Computed values

Q: What does HSE06+D3(BJ) give for a sheet of Hf3SSe2Te3 [R3] (1 layer)?
A: The E_vac − E_VBM is 5.0 eV.

Task: estimate the PBEsol result for orthorhombic Zr3TaN2 [Cmcm] (remark: without LO-TO splitting).
Answer: top zone-centre optical mode 571 cm⁻¹

Q: What does PBEsol give for a neutral Al interstitial in CsH4AlO2F4 [C2/c] (24-atom cell)?
A: The total magnetic moment per cell is 1 μ_B.

Q: What does optPBE-vdW give for Sn_{Mg} in monoclinic Mg2PdAu6 [C2/m] (site fraction 1/8)?
A: The N(E) within ~0.4 eV of EF is 0.293 states/eV per atom.

Task: estimate the HSE12s result for trigonal Ti5NbC2N4 [P3m1].
Answer: N(E) within ~0.4 eV of EF 0.265 states/eV per atom

Task: estimate the r2SCAN result for Mg_{Au} in fischesserite Ag3AuSe2 (site fraction 1/4).
Answer: substitution energy E_sub -0.5 eV

Task: estimate the PBEsol result for the (100) facet of tetragonal TlGaSe2 (thallium gallium diselenide) [I4/mcm] (8.0 Å slab).
Answer: conduction band minimum below the vacuum level 4.9 eV

Q: What does HSE06 give for Zr_{Ti} (site 3 of 3) in orthorhombic Ti5B6 [Cmmm] (site fraction 1/20)?
A: The N(E) within ~0.4 eV of EF is 0.310 states/eV per atom.